When O vacancy in Cd2P6O17 (P21/c) (site 2a at 0 0 0, in the growth that favours it most) is calculated with r2SCAN with HSE06 band edges (remark: further charges may be stable; By its imaginary polar vibration the perfect crystal would distort at 0 K, and these numbers are for the undistorted form), the formation energy ΔE<sub>f</sub> with the Fermi level at the center of the bandgap is 0.91 eV.
We ran r2SCAN with HSE06 band edges on the H interstitial (H<sub>i</sub>) in arsenopyrite-type FeSbS (in the growth environment that most promotes this defect) and found that its formation energy ΔE<sub>f</sub> with the Fermi level at the center of the bandgap is 1.48 eV.
When the (112) surface of Ba5Sn3 (I4/mcm) (ending in half a plane of Ba over Ba) is calculated with r2SCAN, the E<sub>vac</sub> − E<sub>F</sub> is 1.91 eV.
We ran r2SCAN on the (0001) surface of Sr2Ni3CuSi2 (P3m1) (ending in half a plane of Sr over Cu) and found that its E<sub>vac</sub> − E<sub>F</sub> is 2.68 eV.
We ran r2SCAN on Sr6FeIr2O12 (C2/m) and found that its net magnetic moment μ is 0.38 Bohr magnetons per atom.
When a (10-10)-oriented surface of CaMg<sub>5</sub>As<sub>4</sub> (P-3m1, trigonal) (outermost layer a half-occupied layer of Mg<sub>2</sub>As<sub>2</sub>, subsurface a half-occupied layer of Mg<sub>2</sub>As<sub>2</sub> and CaMg) is calculated with r2SCAN, the theoretical band gap at the surface is 1.20 eV.
We ran HSE06 on substitutional Cu on the Zn site (Cu<sub>Zn</sub>) in ZnBr<sub>2</sub> (I4<sub>1</sub>/acd, tetragonal) and found that its acceptor level (0/−) above E<sub>v</sub> is 1.98 eV and its acceptor level (0/−) below E<sub>c</sub> is 2.53 eV.
We ran r2SCAN on a (100)-oriented surface of NpAl<sub>2</sub> (Fd-3m, cubic) (outermost layer Np, subsurface 2 Al) and found that its E<sub>vac</sub> − E<sub>F</sub> is 2.79 eV.
We ran r2SCAN+rVV10 on a (010)-oriented surface of Sr<sub>2</sub>PdSb<sub>2</sub> (C2/m, monoclinic) (outermost layer Sr<sub>2</sub>PdSb<sub>2</sub>, subsurface Sr<sub>2</sub>PdSb<sub>2</sub>) and found that its E<sub>vac</sub> − E<sub>F</sub> is 3.40 eV.
We ran HSE06 on a (10-12)-oriented surface of Cu<sub>3</sub>PO<sub>4</sub> (P-3m1, trigonal) (outermost layer 2 O (out of Cu<sub>2</sub>O<sub>2</sub>), subsurface Cu, P, a half-occupied layer of O, 2 Cu (out of Cu<sub>2</sub>O<sub>2</sub>) and O, from the bulk band edges) and found that its electron affinity is 4.48 eV.
We ran r2SCAN on a (100)-oriented surface of sillimanite (Al<sub>2</sub>SiO<sub>5</sub>) (outermost layer 2 O, subsurface AlSi, from the bulk band edges) and found that its IP is 9.22 eV.
We ran r2SCAN on V<sub>4</sub>O<sub>9</sub> (Pnma, orthorhombic) and found that its V–O nearest-neighbor distance is 1.58 angstrom.